According to DFT-r2SCAN, an O atom (bonded to 3 Ga; 3.75 Å from the defect) at interstitial H (charge -1; as H on metal; nearest metals Ga at 1.5 Å, Ga at 2.9 Å, Ga at 2.9 Å, Ga at 3.0 Å and Ga at 3.0 Å) in amorphous Ga2O3 (remark: not checked against measurements; a learned potential made the glass; usually not the lowest form at this charge; includes a lasting rearrangement of the glass; without the cell's charged background, about 0.2 eV higher per unit of positive charge; with the core hole its sign may differ) has an initial-state O 1s binding-energy shift (relative to its element's mean in the defect-free film) of 0.08 eV and an initial-state O 1s binding-energy shift (relative to the same atom without the defect) of 0.37 eV.
At the DFT-r2SCAN level, an O atom (bonded to 3 In and 1 Zn; 2.71 Å from the defect) at an O vacancy holding one H (charge -1; as H on metal; the missing O was bonded to 2 In, 1 Ga and 1 Zn; nearest metals In at 1.5 Å, In at 1.8 Å, In at 2.6 Å, In at 2.8 Å and Ga at 3.4 Å) in amorphous In-Ga-Zn-O (In:Ga:Zn = 2:3:1) (remark: not checked against measurements; a learned potential made the glass; metals trap two of the electrons, and in HSE06 such forms are almost never as stable as charge +1; without the cell's charged background, about 0.2 eV higher per unit of positive charge; with the core hole its sign may differ) shows an initial-state O 1s binding-energy shift (relative to its element's mean in the defect-free film) of -0.39 eV and an initial-state O 1s binding-energy shift (relative to the same atom without the defect) of 0.21 eV.
At the DFT-r2SCAN level, an O atom (bonded to 2 In and 2 Zn; 2.26 Å from the defect) at interstitial H (charge -1; as a hydroxyl; nearest metals Ga at 2.5 Å, Zn at 2.7 Å, In at 2.7 Å, Zn at 3.1 Å and In at 3.2 Å) in amorphous In-Ga-Zn oxide (In:Ga:Zn = 4:1:1) (remark: not checked against measurements; a learned potential made the glass; it may ionize in a larger cell; metals trap two of the electrons, and in HSE06 such forms are almost never as stable as charge +1; without the cell's charged background, about 0.2 eV higher per unit of positive charge; with the core hole its sign may differ) shows an initial-state O 1s binding-energy shift (relative to its element's mean in the defect-free film) of 0.23 eV and an initial-state O 1s binding-energy shift (relative to the same atom without the defect) of -0.10 eV.
At the DFT-r2SCAN level, an O atom (bonded to 1 In, 1 Ga and 1 Zn; 3.04 Å from the defect) at interstitial H (charge -1; as a hydroxyl; nearest metals Zn at 2.3 Å, Ga at 2.5 Å, Zn at 2.8 Å, Ga at 2.9 Å and Ga at 3.2 Å) in amorphous InGaZnO4 (remark: not checked against measurements; a learned potential made the glass; it may ionize in a larger cell; metals trap two of the electrons, and in HSE06 such forms are almost never as stable as charge +1; includes a lasting rearrangement of the glass; without the cell's charged background, about 0.2 eV higher per unit of positive charge; with the core hole its sign may differ) shows an initial-state O 1s binding-energy shift (relative to its element's mean in the defect-free film) of -0.13 eV and an initial-state O 1s binding-energy shift (relative to the same atom without the defect) of -0.42 eV.
At the DFT-r2SCAN level, an O atom (bonded to 1 In, 1 Ga and 2 Zn; 3.10 Å from the defect) at an O vacancy holding one H (charge -1; as H on metal; the missing O was bonded to 3 In and 1 Zn; nearest metals Zn at 1.9 Å, In at 2.2 Å, In at 2.6 Å, In at 3.1 Å and Zn at 3.7 Å) in amorphous In-Ga-Zn-O (In:Ga:Zn = 1:1:2) (remark: not checked against measurements; a learned potential made the glass; metals trap two of the electrons, and in HSE06 such forms are almost never as stable as charge +1; includes a lasting rearrangement of the glass; without the cell's charged background, about 0.2 eV higher per unit of positive charge; with the core hole its sign may differ) shows an initial-state O 1s binding-energy shift (relative to its element's mean in the defect-free film) of 0.30 eV and an initial-state O 1s binding-energy shift (relative to the same atom without the defect) of 0.04 eV.
According to DFT-r2SCAN, an O atom (bonded to 2 Ga and 1 Zn; 3.49 Å from the defect) at an O vacancy holding two H (charge +2; as one H on metal and a hydroxyl; the missing O was bonded to 1 In, 1 Ga and 1 Zn; nearest metals Ga at 2.1 Å, Zn at 2.5 Å, In at 2.7 Å, Zn at 3.3 Å and Ga at 3.5 Å) in amorphous In-Ga-Zn-O (In:Ga:Zn = 1:3:6) (remark: not checked against measurements; a learned potential made the glass; without the cell's charged background, about 0.2 eV higher per unit of positive charge; with the core hole its sign may differ) has an initial-state O 1s binding-energy shift (relative to its element's mean in the defect-free film) of 0.01 eV and an initial-state O 1s binding-energy shift (relative to the same atom without the defect) of 0.07 eV.
According to DFT-r2SCAN, an O atom (bonded to 2 In and 2 Zn; 3.16 Å from the defect) at an O vacancy holding one H (charge +1; as H on metal; the missing O was bonded to 4 In; nearest metals In at 1.9 Å, In at 2.2 Å, In at 2.5 Å, Zn at 2.9 Å and In at 2.9 Å) in indium zinc oxide (amorphous, 1 In per 2 Zn) (remark: not checked against measurements; a learned potential made the glass; without the cell's charged background, about 0.2 eV higher per unit of positive charge; with the core hole its sign may differ) has an initial-state O 1s binding-energy shift (relative to its element's mean in the defect-free film) of 0.12 eV and an initial-state O 1s binding-energy shift (relative to the same atom without the defect) of 0.23 eV.
According to DFT-r2SCAN, an O atom (bonded to 3 Ga; 3.43 Å from the defect) at interstitial H (charge -1; as H on metal; nearest metals Ga at 1.6 Å, Ga at 2.4 Å, Ga at 2.9 Å, Ga at 3.0 Å and Zn at 3.1 Å) in amorphous Ga-Zn oxide (Ga:Zn = 5:1) (remark: not checked against measurements; a learned potential made the glass; usually not the lowest form at this charge; without the cell's charged background, about 0.2 eV higher per unit of positive charge; with the core hole its sign may differ) has an initial-state O 1s binding-energy shift (relative to its element's mean in the defect-free film) of 0.73 eV and an initial-state O 1s binding-energy shift (relative to the same atom without the defect) of -0.08 eV.